Calculated properties

With a collision-limit estimate on r2SCAN-D4//PBE0-D3(BJ), we obtain for the gas-phase reaction [Al(SiH3)3]2 → 2 Al(SiH3)3 (remark: not checked against measurements) a log10 of an upper bound on the high-pressure rate constant in s⁻¹ (200 °C) of 7.2, a log10 of an upper bound on the high-pressure rate constant in s⁻¹ (300 °C) of 9.7 and a log10 of an upper bound on the high-pressure rate constant in s⁻¹ (400 °C) of 11.4.
With a collision-limit estimate on ωB97M(2)//PBE0-D3(BJ), we obtain for the gas-phase reaction Cu(dmp) → Cu + dmp (dmp: 3-dimethylaminopropyl) (remark: not checked against measurements) a log10 of an upper bound on the high-pressure rate constant in s⁻¹ (200 °C) of -11.9, a log10 of an upper bound on the high-pressure rate constant in s⁻¹ (300 °C) of -6.8 and a log10 of an upper bound on the high-pressure rate constant in s⁻¹ (400 °C) of -3.2.
Calculations on the gas-phase reaction NiCl2(NH3) → NiCl2 + NH3 with a collision-limit estimate on r2SCAN-D4//PBE0-D3(BJ) (remark: not checked against measurements) yield a log10 of an upper bound on the high-pressure rate constant in s⁻¹ (200 °C) of 3.5, a log10 of an upper bound on the high-pressure rate constant in s⁻¹ (300 °C) of 5.7 and a log10 of an upper bound on the high-pressure rate constant in s⁻¹ (400 °C) of 7.3.
With a collision-limit estimate on CCSD(T)//PBE0-D3(BJ), we obtain for the gas-phase reaction SiMe3(NCO) → SiMe3 + NCO (remark: not checked against measurements) a log10 of an upper bound on the high-pressure rate constant in s⁻¹ (200 °C) of -38.9, a log10 of an upper bound on the high-pressure rate constant in s⁻¹ (300 °C) of -28.9 and a log10 of an upper bound on the high-pressure rate constant in s⁻¹ (400 °C) of -21.8.
With a collision-limit estimate on ωB97M-V//PBE0-D3(BJ), we obtain for the gas-phase reaction InMe2(OiPr) → InMe(OiPr) + Me (remark: not checked against measurements) a log10 of an upper bound on the high-pressure rate constant in s⁻¹ (200 °C) of -11.4, a log10 of an upper bound on the high-pressure rate constant in s⁻¹ (300 °C) of -6.3 and a log10 of an upper bound on the high-pressure rate constant in s⁻¹ (400 °C) of -2.8.
Calculations on the gas-phase reaction Ti(iBu)4 → Ti(iBu)3 + iBu with a collision-limit estimate on ωB97M(2)//PBE0-D3(BJ) (remark: not checked against measurements) yield a log10 of an upper bound on the high-pressure rate constant in s⁻¹ (200 °C) of -7.4, a log10 of an upper bound on the high-pressure rate constant in s⁻¹ (300 °C) of -2.4 and a log10 of an upper bound on the high-pressure rate constant in s⁻¹ (400 °C) of 1.1.
Calculations on the gas-phase reaction ZrCl4(py) → ZrCl4 + pyridine (py: pyridine) with a collision-limit estimate on r2SCAN-D4//PBE0-D3(BJ) (remark: not checked against measurements) yield a log10 of an upper bound on the high-pressure rate constant in s⁻¹ (200 °C) of 8.0, a log10 of an upper bound on the high-pressure rate constant in s⁻¹ (300 °C) of 9.7 and a log10 of an upper bound on the high-pressure rate constant in s⁻¹ (400 °C) of 10.9.
With a collision-limit estimate on PBE0-D3(BJ), we obtain for the gas-phase reaction BiH2Ph → BiH2 + Ph (remark: not checked against measurements) a log10 of an upper bound on the high-pressure rate constant in s⁻¹ (200 °C) of -8.2, a log10 of an upper bound on the high-pressure rate constant in s⁻¹ (300 °C) of -3.7 and a log10 of an upper bound on the high-pressure rate constant in s⁻¹ (400 °C) of -0.5.
With a collision-limit estimate on PBE0-D3(BJ), we obtain for the gas-phase reaction Rh(hfac)(C2H4)2 → Rh(hfac)(C2H4) + C2H4 (hfac: hexafluoroacetylacetonato) (remark: not checked against measurements) a log10 of an upper bound on the high-pressure rate constant in s⁻¹ (200 °C) of -0.5, a log10 of an upper bound on the high-pressure rate constant in s⁻¹ (300 °C) of 2.9 and a log10 of an upper bound on the high-pressure rate constant in s⁻¹ (400 °C) of 5.3.
With a collision-limit estimate on r2SCAN-D4//PBE0-D3(BJ), we obtain for the gas-phase reaction ZrCl3(NHiPr) → ZrCl3 + NHiPr (remark: not checked against measurements) a log10 of an upper bound on the high-pressure rate constant in s⁻¹ (200 °C) of -23.0, a log10 of an upper bound on the high-pressure rate constant in s⁻¹ (300 °C) of -15.6 and a log10 of an upper bound on the high-pressure rate constant in s⁻¹ (400 °C) of -10.3.
Calculations on the gas-phase reaction VCl3(NH2) → VCl3 + NH2 with a collision-limit estimate on ωB97M-V//PBE0-D3(BJ) (remark: not checked against measurements; unsure, as CCSD(T) disagrees) yield a log10 of an upper bound on the high-pressure rate constant in s⁻¹ (200 °C) of -11.6, a log10 of an upper bound on the high-pressure rate constant in s⁻¹ (300 °C) of -6.5 and a log10 of an upper bound on the high-pressure rate constant in s⁻¹ (400 °C) of -2.9.
With a collision-limit estimate on PBE0-D3(BJ), we obtain for the gas-phase reaction AsH2(SH) → AsH2 + SH (remark: not checked against measurements) a log10 of an upper bound on the high-pressure rate constant in s⁻¹ (200 °C) of -11.1, a log10 of an upper bound on the high-pressure rate constant in s⁻¹ (300 °C) of -6.2 and a log10 of an upper bound on the high-pressure rate constant in s⁻¹ (400 °C) of -2.7.
Calculations on the gas-phase reaction Bi(NCO)3 → Bi(NCO)2 + NCO with a collision-limit estimate on PBE0-D3(BJ) (remark: not checked against measurements) yield a log10 of an upper bound on the high-pressure rate constant in s⁻¹ (200 °C) of -13.2, a log10 of an upper bound on the high-pressure rate constant in s⁻¹ (300 °C) of -7.6 and a log10 of an upper bound on the high-pressure rate constant in s⁻¹ (400 °C) of -3.6.
With a collision-limit estimate on r2SCAN-D4//PBE0-D3(BJ), we obtain for the gas-phase reaction AlF3(NHMe2) → AlF3 + HNMe2 (remark: not checked against measurements) a log10 of an upper bound on the high-pressure rate constant in s⁻¹ (200 °C) of -2.8, a log10 of an upper bound on the high-pressure rate constant in s⁻¹ (300 °C) of 0.8 and a log10 of an upper bound on the high-pressure rate constant in s⁻¹ (400 °C) of 3.4.
Calculations on the gas-phase reaction W(vtms)(CO)5 → W(vtms)(CO)4 + CO (vtms: vinyltrimethylsilane) with a collision-limit estimate on CCSD(T)//PBE0-D3(BJ) (remark: not checked against measurements) yield a log10 of an upper bound on the high-pressure rate constant in s⁻¹ (200 °C) of 3.9, a log10 of an upper bound on the high-pressure rate constant in s⁻¹ (300 °C) of 6.3 and a log10 of an upper bound on the high-pressure rate constant in s⁻¹ (400 °C) of 8.0.
With a collision-limit estimate on ωB97M-V//PBE0-D3(BJ), we obtain for the gas-phase reaction CdEt → Cd + Et (remark: not checked against measurements; at the collision or kT/h limit) a log10 of an upper bound on the high-pressure rate constant in s⁻¹ (300 °C) of 13.1.
Calculations on the gas-phase reaction CuCp(thf) → CuCp + THF (thf: tetrahydrofuran) with a collision-limit estimate on CCSD(T)//PBE0-D3(BJ) (remark: not checked against measurements) yield a log10 of an upper bound on the high-pressure rate constant in s⁻¹ (200 °C) of 4.7, a log10 of an upper bound on the high-pressure rate constant in s⁻¹ (300 °C) of 7.0 and a log10 of an upper bound on the high-pressure rate constant in s⁻¹ (400 °C) of 8.7.
Calculations on the gas-phase reaction Se(NEt2)2 → Se(NEt2) + NEt2 with a collision-limit estimate on CCSD(T)//PBE0-D3(BJ) (remark: not checked against measurements) yield a log10 of an upper bound on the high-pressure rate constant in s⁻¹ (200 °C) of 0.7, a log10 of an upper bound on the high-pressure rate constant in s⁻¹ (300 °C) of 4.1 and a log10 of an upper bound on the high-pressure rate constant in s⁻¹ (400 °C) of 6.5.
Calculations on the gas-phase reaction Mg(NMe2)2 → Mg(NMe2) + NMe2 with a collision-limit estimate on ωB97M(2)//PBE0-D3(BJ) (remark: not checked against measurements) yield a log10 of an upper bound on the high-pressure rate constant in s⁻¹ (200 °C) of -10.7, a log10 of an upper bound on the high-pressure rate constant in s⁻¹ (300 °C) of -5.4 and a log10 of an upper bound on the high-pressure rate constant in s⁻¹ (400 °C) of -1.7.
Calculations on the gas-phase reaction [WOCl4]2 → 2 WOCl4 with a collision-limit estimate on PBE0-D3(BJ) (remark: not checked against measurements; at the collision or kT/h limit) yield a log10 of an upper bound on the high-pressure rate constant in s⁻¹ (200 °C) of 13.0.
Calculations on the gas-phase reaction BiMe2(NEtMe) → BiMe2 + NEtMe with a collision-limit estimate on ωB97M(2)//PBE0-D3(BJ) (remark: not checked against measurements) yield a log10 of an upper bound on the high-pressure rate constant in s⁻¹ (200 °C) of -0.6, a log10 of an upper bound on the high-pressure rate constant in s⁻¹ (300 °C) of 2.9 and a log10 of an upper bound on the high-pressure rate constant in s⁻¹ (400 °C) of 5.3.
Calculations on the gas-phase reaction [GaH2(OiPr)]2 → 2 GaH2(OiPr) with a collision-limit estimate on ωB97M(2)//PBE0-D3(BJ) (remark: not checked against measurements) yield a log10 of an upper bound on the high-pressure rate constant in s⁻¹ (200 °C) of -0.9, a log10 of an upper bound on the high-pressure rate constant in s⁻¹ (300 °C) of 2.8 and a log10 of an upper bound on the high-pressure rate constant in s⁻¹ (400 °C) of 5.5.
Calculations on the gas-phase reaction [IrCl(cod)]2 → 2 IrCl(cod) (cod: 1,5-cyclooctadiene) with a collision-limit estimate on ωB97M(2)//PBE0-D3(BJ) (remark: not checked against measurements) yield a log10 of an upper bound on the high-pressure rate constant in s⁻¹ (200 °C) of -8.5, a log10 of an upper bound on the high-pressure rate constant in s⁻¹ (300 °C) of -3.3 and a log10 of an upper bound on the high-pressure rate constant in s⁻¹ (400 °C) of 0.3.
With a collision-limit estimate on ωB97M(2)//PBE0-D3(BJ), we obtain for the gas-phase reaction In(OAc)3 → In(OAc)2 + OAc (remark: not checked against measurements) a log10 of an upper bound on the high-pressure rate constant in s⁻¹ (200 °C) of -25.4, a log10 of an upper bound on the high-pressure rate constant in s⁻¹ (300 °C) of -17.5 and a log10 of an upper bound on the high-pressure rate constant in s⁻¹ (400 °C) of -11.9.